[DFT-HSE06] rhombohedral SbInSe₂ in R3m, at the lattice parameters of AlInSe₂: computed band gap = 0.00 eV
[r2SCAN+SOC] A7 Sb, (101̄0)-plane biaxial strain: +1.5%: computed band gap = 0.00 eV; vs lab value: unstrained Sb (amorphous): band gap 0.1 eV
[DFT-HSE06] wurtzite MgTe in P63mc, -1.5% biaxial strain in the (0001) plane: computed band gap = 3.32 eV; vs lab value: unstrained MgTe (β, wurtzite, P63mc): band gap 3.49 eV (direct)
[HISS] orthorhombic ZnSiN₂, (001)-plane biaxial strain: -1%: computed band gap = 5.97 eV
[B1WC] rhombohedral MoSTe in R3m: computed band gap = 1.14 eV
[DFT-HSE06] monoclinic CsAgPdO₂ in C2/m: computed band gap = 1.34 eV
[PBE0] rhombohedral AlBP₂ in R3m, under 2 GPa pressure: computed band gap = 1.93 eV
[DFT-HSE06] RbGaH4 in F-43m, -0.5% biaxial strain in the (111) plane: computed band gap = 5.88 eV